Within r2SCAN, ordered Sn0.25Si0.75 in P-3m1, no. 164 (at the lattice parameters of GeSi3) is found to have an electronic DOS in a window of about ±0.2 eV centered on the Fermi energy of 0.088 states/eV per atom.
In5PBi2Sb2 in R3m, no. 160 (at the lattice parameters of Ga5PBi2Sb2) was studied in r2SCAN, where its electronic DOS in a window of about ±0.2 eV centered on the Fermi energy equals 0.041 states/eV per atom.
Within WC, Ti2GaGe3 in Amm2, no. 38 is found to have an electronic DOS in a window of about ±0.2 eV centered on the Fermi energy of 0.329 states/eV per atom.
Ga4AlP2Bi3 in R3m was studied in LDA, where its electronic DOS in a window of about ±0.2 eV centered on the Fermi energy equals 0.090 states/eV per atom.
La5ScIn2N2 in I4/mmm was studied in HISS, where its electronic DOS in a window of about ±0.2 eV centered on the Fermi energy equals 0.400 states/eV per atom.
Within TPSS, TiTaWPt in P4mm, no. 99 is found to have an electronic DOS in a window of about ±0.2 eV centered on the Fermi energy of 0.695 states/eV per atom and an average Fermi velocity of 3.747 10⁵ m/s.
Within HSE12s, SrMgRh2N2 in P4/mmm, no. 123 is found to have an electronic DOS in a window of about ±0.2 eV centered on the Fermi energy of 0.284 states/eV per atom.
L10 AuCu (uniaxial ε_[110] = +2%, ε⊥ = 0) was studied in TPSS, where its electronic DOS in a window of about ±0.2 eV centered on the Fermi energy equals 0.305 states/eV per atom, its average Fermi velocity equals 9.528 10⁵ m/s, its E(ε) − E(0) equals 2.217 meV/atom and its uniaxial stress (tension positive) equals 3.922 GPa.
Zr2Pt3Al in R-3m, no. 166 was studied in HSE06, where its electronic DOS in a window of about ±0.2 eV centered on the Fermi energy equals 0.673 states/eV per atom.
ordered In0.25Ga0.75Y in P4/mmm, no. 123 was studied in LDA, where its electronic DOS in a window of about ±0.2 eV centered on the Fermi energy equals 0.415 states/eV per atom.
Zr6RhSn in Pm-3, no. 200 was studied in HSE06, where its electronic DOS in a window of about ±0.2 eV centered on the Fermi energy equals 0.898 states/eV per atom.
TiRuNiZn in Pmmm, no. 47 (at the lattice parameters of ScRuNiZn) was studied in optPBE-vdW (remark: doubtful), where its electronic DOS in a window of about ±0.2 eV centered on the Fermi energy equals 0.302 states/eV per atom.
YZrN2 in P4/mmm, no. 123 was studied in PBEsol, where its electronic DOS in a window of about ±0.2 eV centered on the Fermi energy equals 0.221 states/eV per atom, its average Fermi velocity equals 8.827 10⁵ m/s, its modulus of rigidity (Hill average) equals 158.7 GPa, its Young's modulus (Voigt–Reuss–Hill average) equals 383.4 GPa, its elastic stiffness coefficient c11 equals 417.8 GPa and its elastic stiffness coefficient c12 equals 143.5 GPa.
Within PBEsol, CrCo2Al in Fm-3m (-1% biaxial strain in the (001) plane) is found to have an electronic DOS in a window of about ±0.2 eV centered on the Fermi energy of 0.988 states/eV per atom, an average Fermi velocity of 1.243 10⁵ m/s, an electron spin polarization in an energy window around EF of 99.50 %, a maximum site-projected spin moment of 1.460 μ_B, an E(ε) − E(0) of 1.664 meV/atom and an avg. in-plane stress (+ = tension) of -2.394 GPa.
Within BEEF-vdW, GaSb in R-3m (+2% uniaxial strain along [0001]) is found to have an electronic DOS in a window of about ±0.2 eV centered on the Fermi energy of 0.063 states/eV per atom, an E(ε) − E(0) of 2.857 meV/atom and a uniaxial stress (tension positive) of 1.518 GPa.
Hf3NbCN3 in Pmmm, no. 47 (at the lattice parameters of Hf3ZrCN3) was studied in HSE06, where its electronic DOS in a window of about ±0.2 eV centered on the Fermi energy equals 0.251 states/eV per atom.
WPt in Amm2, no. 38 was studied in PBEsol, where its electronic DOS in a window of about ±0.2 eV centered on the Fermi energy equals 0.565 states/eV per atom, its modulus of rigidity (Hill average) equals 148.9 GPa, its Young's modulus (Voigt–Reuss–Hill average) equals 387.0 GPa, its Voigt-Reuss-Hill Poisson ratio ν_VRH equals 0.299, its longitudinal wave velocity of the polycrystalline aggregate equals 5.002 km/s and its transverse elastic wave velocity in the polycrystal equals 2.678 km/s.
Mg2YIr2 in I4/mmm, no. 139 was studied in PBEsol, where its electronic DOS in a window of about ±0.2 eV centered on the Fermi energy equals 0.364 states/eV per atom, its modulus of rigidity (Hill average) equals 17.98 GPa, its Young's modulus (Voigt–Reuss–Hill average) equals 51.03 GPa, its elastic stiffness coefficient c11 equals 138.1 GPa, its elastic stiffness coefficient c12 equals 69.42 GPa and its elastic stiffness coefficient c13 equals 89.82 GPa.
1T-PdTe2 (-2.25% [0001] uniaxial strain) was studied in HSE06, where its electronic DOS in a window of about ±0.2 eV centered on the Fermi energy equals 0.392 states/eV per atom, its average Fermi velocity equals 7.070 10⁵ m/s, its E(ε) − E(0) equals 2.224 meV/atom and its uniaxial stress (tension positive) equals -1.370 GPa.
L21 ZrCu2In was studied in TPSS, where its electronic DOS in a window of about ±0.2 eV centered on the Fermi energy equals 0.332 states/eV per atom and its average Fermi velocity equals 6.877 10⁵ m/s.
Ta3ZrW2C3 in P3m1, no. 156 was studied in WC, where its electronic DOS in a window of about ±0.2 eV centered on the Fermi energy equals 0.486 states/eV per atom.
Within PBEsol, ordered TiNiGe0.5Si0.5 in P4mm, no. 99 is found to have an electronic DOS in a window of about ±0.2 eV centered on the Fermi energy of 0.518 states/eV per atom, a modulus of rigidity (Hill average) of 89.02 GPa, a Young's modulus (Voigt–Reuss–Hill average) of 227.6 GPa, an elastic stiffness coefficient c11 of 257.7 GPa, an elastic stiffness coefficient c12 of 115.3 GPa and an elastic stiffness coefficient c13 of 118.3 GPa.
Ni2PdS4 in Cmmm, no. 65 (under 12 GPa) was studied in PBEsol, where its electronic DOS in a window of about ±0.2 eV centered on the Fermi energy equals 0.551 states/eV per atom.
Within r2SCAN, Ta2PdAu3 in P4mm, no. 99 is found to have an electronic DOS in a window of about ±0.2 eV centered on the Fermi energy of 0.578 states/eV per atom.